Simulation summary

formula	system	functional	remark	result
α-cristobalite SiO$_{2}$(101) with 4.9 Q3 silanols (single Si-OH) per nm²	reaction O-Co(EtCp)* + H2O → O-Co(OH)* + EtCpH (co-reactant's ligand exchange; following O-H* + Co(EtCp)2 → O-Co(EtCp)* + EtCpH; the grafted Co is bonded to one O and one OH of the surface), 1.63 nm² cell	transition-state theory on HSE06-D3(BJ)//r2SCAN+rVV10	r2SCAN+rVV10 missed its lab check on barriers; a spin crossing wasn't calculated; its electronic state is in doubt; the products lie above the transition state	base-10 logarithm of the rate constant (s⁻¹) at 100 °C, with the adsorbed state as the initial state 6.5; base-10 logarithm of the rate constant (s⁻¹) at 200 °C, with the adsorbed state as the initial state 8.0; base-10 logarithm of the rate constant (s⁻¹) at 300 °C, with the adsorbed state as the initial state 9.0; base-10 logarithm of the rate constant (s⁻¹) at 400 °C, with the adsorbed state as the initial state 9.7
otherwise saturated Cl/Si(001)-(2×1) surface	reaction F* + H* → HF(g) (recombinative desorption) at the two atoms of one dimer (Si-F and Si-H), 2.36 nm² cell	transition-state theory on HSE06-D3(BJ)//r2SCAN+rVV10	r2SCAN+rVV10 missed its lab check on barriers; the products lie above the transition state; the saddle may be that of another motion	lg(k/s⁻¹) for passage through the transition state at 400 °C -6.4; lg(k/s⁻¹) for passage through the transition state at 600 °C -1.6; lg(k/s⁻¹) for passage through the transition state at 800 °C 1.4; lg(k/s⁻¹) for passage through the transition state at 1000 °C 3.4
β-Si3N4(0001) with 6.0 Si-H and 6.0 NH per nm²	etch step (*N)2(*NH)SiH + HF(g) + NH3(g) → (*N)(*NH)SiHF + *NH + NH3(g) (HF breaking the Si-N back bond (to *N), with NH3 as the proton's relay), 1.50 nm² cell	transition-state theory on r2SCAN+rVV10	this method missed its lab check on barriers	log10 of the forward rate constant (s⁻¹) at 25 °C, starting from the adsorbed reactant -6.7; log10 of the forward rate constant (s⁻¹) at 250 °C, starting from the adsorbed reactant 0.8; log10 of the forward rate constant (s⁻¹) at 600 °C, starting from the adsorbed reactant 4.7